Simulation summary

## bare (0001) β-Si3N4, C atom (in C12H9Co2O6; bonded to O and Co; C-O 1.14 Å, C-Co 1.77 Å; one of 3 alike) of reacted dicobalt hexacarbonyl tert-butylacetylene (split into C12H9Co2O6 (on N and Si) and H (on N)), coverage 0.67 per nm²
HSE06 ΔSCF on r2SCAN+rVV10 geometries results
remark: its lab check passed, but had no case like this; the surface is metastable, as it has a lower form; other products may be lower; less sure, as electrons probably drifted into a level that the hole pulls down
C 1s core-level binding energy (CLBE, from the surface's pre-adsorption vacuum level, aligned to one measured peak): 292.55 eV

## Si0.5Ge0.5(100)(2×1) surface with one hydrogen atom bonded to each end of every dimer, C atom (in CH3Zn; bonded to 3 H and Zn) of reacted ZnMe2 (split into CH3Zn (on Ge) and CH3 (on Si)), coverage 0.82 per nm²
r2SCAN ΔSCF on r2SCAN+rVV10 geometries results
remark: its lab check passed, but had no case like this; one random arrangement of the alloy; other products may be lower; a charge-transfer final state, so the main line may lie higher
C 1s core-level binding energy (CLBE, from the surface's pre-adsorption vacuum level, aligned to one measured peak): 288.56 eV

## amorphous Al2O3 bearing 7.2 fluorine atoms per square nanometer, C atom (bonded to 3 H and C; one of 2 alike) of intact adsorbed AlMe2(OiPr), coverage 0.90 per nm²
PBEsol ΔSCF on r2SCAN+rVV10 geometries results
remark: its lab check passed, but had no case like this; one small patch, and a learned potential made the glass; the surface is metastable, as it has a lower form; a bond of the surface opens
C 1s core-level binding energy (CLBE, from the surface's pre-adsorption vacuum level, aligned to one measured peak): 290.60 eV

## Mo(110) surface with a 1/2 ML (2×1) oxygen overlayer in threefold sites, C atom (in C13H17HfO; bonded to 3 H and C; 3.0 Å above the adsorbate-free surface's top heavy atom) of reacted Hf(MeCp)2Me(OMe) (split into C13H17HfO (on Mo and O) and CH3 (on Mo)), coverage 0.55 per nm²
RPBE ΔSCF on r2SCAN+rVV10 geometries results
remark: its lab check passed, but had no case like this; other products may be lower
C 1s core-level binding energy relative to E_F (calibrated against one experimental peak): 285.16 eV

## bixbyite In2O3 exposing an adsorbate-free (111) plane, C atom (bonded to N and 2 C) of intact adsorbed aniline, coverage 0.56 per nm²
r2SCAN ΔSCF on r2SCAN+rVV10 geometries results
C 1s core-level binding energy (CLBE, from the surface's pre-adsorption vacuum level, aligned to one measured peak): 291.77 eV

## bare bixbyite Y2O3(111), C atom (in C2H5O; bonded to 2 H, O and C) of reacted EtOH (split into C2H5O (on Y) and H (on O)), coverage 0.52 per nm²
HSE06 ΔSCF on r2SCAN+rVV10 geometries results
remark: its lab check passed, but had no case like this; other products may be lower
C 1s core-level binding energy (CLBE, from the surface's pre-adsorption vacuum level, aligned to one measured peak): 291.31 eV

## clean (001)-oriented C54 TiSi2 surface, C atom (bonded to 3 H and C; one of 4 alike) of intact adsorbed Si(OEt)4, coverage 0.64 per nm²
PBEsol ΔSCF on r2SCAN+rVV10 geometries results
remark: its lab check passed, but had no case like this; the thin slab distorts; the surface is metastable, as it has a lower form
C 1s core-level binding energy relative to E_F (calibrated against one experimental peak): 285.14 eV

## adsorbate-free Ta (110) facet, C atom (in C5H12AlO; bonded to 3 H and Al) of reacted AlMe2(OiPr) (split into C5H12AlO (on Ta) and H (on Ta)), coverage 0.81 per nm²
r2SCAN ΔSCF on r2SCAN+rVV10 geometries results
remark: its lab check passed, but had no case like this; other products may be lower; a charge-transfer final state, so the main line may lie higher
C 1s core-level binding energy relative to E_F (calibrated against one experimental peak): 283.73 eV

## hydroxylated monoclinic ZrO2 (001) facet with 7.5 μ-OH groups per nm², C atom (in C12H29N3Ta; bonded to N and 3 C) of the adsorbed product of the step O-H* + Ta(NtBu)(NEt2)3 → O-Ta(NtBu)(NEt2)2* + HNEt2, coverage 0.93 per nm²
HSE06 ΔSCF on r2SCAN+rVV10 geometries results
remark: its lab check passed, but had no case like this; the product may have lower forms
C 1s core-level binding energy (CLBE, from the surface's pre-adsorption vacuum level, aligned to one measured peak): 290.60 eV

## (101) face of alpha-cristobalite SiO2 carrying 4.9 hydroxyls per square nanometre as single silanols, C atom (in C8H20HfN2; bonded to 3 H and C; one of 4 alike) of the adsorbed product of the step O-Hf(NEt2)3* + H → O-Hf(NEt2)2* + HNEt2 (earlier: Hf(NEt2)4 binds at O-H and loses NEt2 as HNEt2), coverage 0.61 per nm²
PBEsol ΔSCF on r2SCAN+rVV10 geometries results
remark: its lab check passed, but had no case like this; the product may have lower forms
C 1s core-level binding energy (CLBE, from the surface's pre-adsorption vacuum level, aligned to one measured peak): 289.96 eV

## adsorbate-free Ir (111) facet, C atom (in C2H6N; bonded to 3 H and N; one of 2 alike) of the adsorbed product of the step Ta(NMe2)5 → Ta(NMe2)4* + NMe2*, coverage 0.98 per nm²
PBEsol ΔSCF on r2SCAN+rVV10 geometries results
remark: its lab check passed, but had no case like this; the product may have lower forms
C 1s core-level binding energy relative to E_F (calibrated against one experimental peak): 284.92 eV

## bare amorphous InGaZnO4, C atom (in a molecule with no bond to the surface; bonded to 3 H and Si; C-Si 1.86 Å; one of 3 alike) of intact adsorbed SiMe4, coverage 0.86 per nm²
HSE06 ΔSCF on r2SCAN+rVV10 geometries results
remark: its lab check passed, but had no case like this; one small patch, and a learned potential made the glass
C 1s core-level binding energy (CLBE, from the surface's pre-adsorption vacuum level, aligned to one measured peak): 290.20 eV

## wurtzite ZnO(10-10) face after fluorination to 11.9 F atoms per nm², C atom (in C2H6In; bonded to 3 H and In; C-In 2.13 Å) of reacted InMe3 (split into C2H6In (on F and O) and CH3 (on Zn)), coverage 0.75 per nm²
HSE06 ΔSCF on r2SCAN+rVV10 geometries results
remark: its lab check passed, but had no case like this; the surface is metastable, as it has a lower form; other products may be lower
C 1s core-level binding energy (CLBE, from the surface's pre-adsorption vacuum level, aligned to one measured peak): 290.05 eV

## clean TiN(100) surface, C atom (in C10H24N3W; bonded to N and 3 C; one of 2 alike) of the adsorbed product of the step W(NtBu)2(NMe2)2 → W(NtBu)2(NMe2)* + NMe2*, coverage 0.86 per nm²
PBEsol ΔSCF on r2SCAN+rVV10 geometries results
remark: its lab check passed, but had no case like this; the product may have lower forms; the hole is probably overscreened in this small cell; a charge-transfer final state, so the main line may lie higher
C 1s core-level binding energy relative to E_F (calibrated against one experimental peak): 286.80 eV

## hydroxylated m-HfO2(-111) slab with 2.3 singly coordinated and 2.3 bridge-bonded OH groups per nm² of surface, C atom (bonded to 2 C and 2 Co) of intact adsorbed dicobalt hexacarbonyl tert-butylacetylene, coverage 0.76 per nm²
PBEsol ΔSCF on r2SCAN+rVV10 geometries results
remark: its lab check passed, but had no case like this; less sure, as electrons probably drifted into a level that the hole pulls down
C 1s core-level binding energy (CLBE, from the surface's pre-adsorption vacuum level, aligned to one measured peak): 290.33 eV

## Pt(111), with a quarter layer of O in fcc hollows (2×2), C atom (in C9H15Pt; bonded to 3 H and Pt; 4.4 Å above the adsorbate-free surface's top heavy atom; one of 2 alike) of the adsorbed product of the step Pt(MeCp)Me3 → C9H15Pt* + H* (Pt(MeCp)Me3 dissociates at a C-H bond of the ring's methyl), coverage 0.94 per nm²
RPBE ΔSCF on r2SCAN+rVV10 geometries results
remark: its lab check passed, but had no case like this; the program warned about the relaxation's electronic state; the product may have lower forms; a charge-transfer final state, so the main line may lie higher
C 1s core-level binding energy relative to E_F (calibrated against one experimental peak): 283.72 eV

## Ru(0001), with a full layer of H in fcc hollows, C atom (in a molecule with no bond to the surface; bonded to 2 H and 2 C; one of 4 alike) of intact adsorbed HexSH, coverage 0.99 per nm²
PBEsol ΔSCF on r2SCAN+rVV10 geometries results
remark: its lab check passed, but had no case like this; the hole is probably overscreened in this small cell
C 1s core-level binding energy relative to E_F (calibrated against one experimental peak): 284.26 eV

## bare zinc-blende ZnS(110), C atom (bonded to 3 H and C) of intact adsorbed EtSH, coverage 0.82 per nm²
HSE06 ΔSCF on r2SCAN+rVV10 geometries results
remark: its lab check passed, but had no case like this
C 1s core-level binding energy (CLBE, from the surface's pre-adsorption vacuum level, aligned to one measured peak): 290.59 eV

## adsorbate-free Al (111) facet, C atom (in C3H9Si; bonded to 3 H and Si; one of 3 alike) of the adsorbed product of the step SiHMe3 → SiMe3* + H*, coverage 0.91 per nm²
r2SCAN ΔSCF on r2SCAN+rVV10 geometries results
remark: its lab check passed, but had no case like this; the product may have lower forms
C 1s core-level binding energy relative to E_F (calibrated against one experimental peak): 283.99 eV

## clean, symmetrically dimerized (2×1) diamond(100) surface, surface C atom (bonded to 3 C, and to Cl of the adsorbate; 0.1 Å above the adsorbate-free surface's top heavy atom) beside reacted BCl3 (split into BCl2 (on C) and Cl (on C)), coverage 0.99 per nm²
HSE06 ΔSCF on r2SCAN+rVV10 geometries results
remark: its lab check passed, but had no case like this; other products may be lower
C 1s core-level binding energy (CLBE, from the surface's pre-adsorption vacuum level, aligned to one measured peak): 292.05 eV
C 1s binding energy shift relative to the substrate peak: 1.05 eV

## adsorbate-free Cu (100) facet, C atom (bonded to 3 H and C; one of 2 alike) of intact adsorbed acetylacetone (enol), coverage 0.99 per nm²
RPBE ΔSCF on r2SCAN+rVV10 geometries results
remark: its lab check passed, but had no case like this
C 1s core-level binding energy relative to E_F (calibrated against one experimental peak): 284.67 eV

## germanium (100) surface (2×1) whose dimers each carry one hydrogen atom and one OH group, with all the groups on the same side of the row, C atom (in CH3; bonded to 3 H, and to Ge of the surface) of reacted InMe3 (split into C2H6In (on O) and CH3 (on Ge)), coverage 0.78 per nm²
r2SCAN ΔSCF on r2SCAN+rVV10 geometries results
remark: its lab check passed, but had no case like this; other products may be lower
C 1s core-level binding energy (CLBE, from the surface's pre-adsorption vacuum level, aligned to one measured peak): 288.84 eV

## amorphous Ta2O5 surface with OH at an areal density of 4.7 nm⁻², C atom (in C6H16HfN2; bonded to 3 H and N; one of 2 alike) of the adsorbed product of the step O-H* + O-Hf(NEtMe)3* → (O)2Hf(NEtMe)2* + HNEtMe (earlier: Hf(NEtMe)4 binds at O-H and loses NEtMe as HNEtMe), coverage 0.79 per nm²
PBEsol ΔSCF on r2SCAN+rVV10 geometries results
remark: its lab check passed, but had no case like this; one small patch, and a learned potential made the glass; the surface is metastable, as it has a lower form; the product may have lower forms
C 1s core-level binding energy (CLBE, from the surface's pre-adsorption vacuum level, aligned to one measured peak): 290.31 eV

## Si(111), with one Cl on each top Si atom, C atom (in CH3; bonded to 3 H, and to Si of the surface) of reacted AlMe2(OiPr) (split into C4H10AlClO (with Cl from the slab, with no bond to the surface) and CH3 (on Si)), coverage 0.87 per nm²
r2SCAN ΔSCF on r2SCAN+rVV10 geometries results
remark: its lab check passed, but had no case like this; other products may be lower
C 1s core-level binding energy (CLBE, from the surface's pre-adsorption vacuum level, aligned to one measured peak): 288.94 eV

## bare MgO(100), C atom (bonded to 2 F and C) of intact adsorbed hexafluorobutadiene, coverage 0.71 per nm²
HSE06 ΔSCF on r2SCAN+rVV10 geometries results
remark: its lab check passed, but had no case like this; at best metastable, as a reacted form is lower; less sure, as electrons probably drifted into a level that the hole pulls down
C 1s core-level binding energy (CLBE, from the surface's pre-adsorption vacuum level, aligned to one measured peak): 294.14 eV

## clean rutile TiO2(110), C atom (in C2H6Al; bonded to 3 H and Al; C-Al 1.98 Å) of the adsorbed product of the step AlMe3 → AlMe2* + Me*, coverage 0.87 per nm²
HSE06 ΔSCF on r2SCAN+rVV10 geometries results
remark: its lab check passed, but had no case like this; the product may have lower forms
C 1s core-level binding energy (CLBE, from the surface's pre-adsorption vacuum level, aligned to one measured peak): 288.78 eV

## clean cubic TaN(100) in a distorted geometry, C atom (bonded to 3 H and Pt; C-Pt 2.12 Å) of intact adsorbed Pt(MeCp)Me3, coverage 0.65 per nm²
PBEsol ΔSCF on r2SCAN+rVV10 geometries results
remark: its lab check passed, but had no case like this; the thin slab distorts; the surface is metastable, as it has a lower form; partly dissociated, with a bond stretched by over 18%; the slab is probably too thin, so it may be 0.4 eV off
C 1s core-level binding energy relative to E_F (calibrated against one experimental peak): 283.84 eV